Simulation summary

* sphalerite (ZnS), tantalum interstitial (Ta_i): r2SCAN Bader charge of the Ta atom (defect charge +5) 2.07 e, Bader charge of the Ta atom (defect charge +4) 1.82 e, Bader charge of the Ta atom (defect charge +3) 1.65 e, Bader charge of the Ta atom (defect charge +2) 1.36 e, Bader charge of the Ta atom (defect charge +1) 1.21 e, Bader charge of the Ta atom (defect charge -1) 1.10 e